Calculated properties

1. PtHo2 [Pnma]: r2SCAN bulk modulus K 78 GPa
2. CrY3O6 [R-3]: r2SCAN modulus of elasticity in shear 67 GPa, E 176 GPa
3. Al6MoZr [P4/mmm]: r2SCAN with spin-orbit coupling signed inversion gap at the r2SCAN level (positive if normal, negative if inverted) -2.49 eV
4. (321) anti-Th3P4-type Nd4Sb3 surface: r2SCAN+rVV10 E_surf 1.12 J m-2
5. CuNbO3F [P-1], temperature: 300, mass of: Cu, mass: 200.0: Boltzmann equation in the hybrid HSE06, with Cu's mass set to 200 mean relative phonon linewidth at 300 K (BTE, HSE06, one element's mass changed) 2.04 %, relative coherence contribution to the lattice thermal conductivity at 300 K (BTE, HSE06, mass of one element modified) 4.73 %, relative contribution of four-phonon processes to the scattering of heat-carrying modes at 300 K, from the HSE06 Boltzmann transport equation with the atomic mass of one element modified 10.2 %, MFP above which phonons carry half of the heat at 300 K (HSE06 Boltzmann transport, mass of one element altered) 33.4 nm
6. NaNdBr4 [P-1], gap: G0W0: the Bethe-Salpeter equation (on r2SCAN's bands) BSE binding energy of the lowest singlet exciton 0.985 eV, energy of the first bright exciton relative to the lowest singlet exciton 126 meV, energy spacing from the lowest singlet exciton (S_1) to the first nondark one 68 meV, total oscillator strength per unit volume of the lowest-energy bright exciton 0.20 per nm³, lowest bright exciton oscillator strength for optimally polarised light 0.6 per nm³, exciton singlet–triplet splitting 183.8 meV
7. InCdSbS [R3m]: r2SCAN+rVV10 modulus of elasticity in shear 19 GPa, E 51 GPa
8. ordered Hg0.2Cd0.8Te [I-4]: r2SCAN+rVV10 bulk modulus K 43 GPa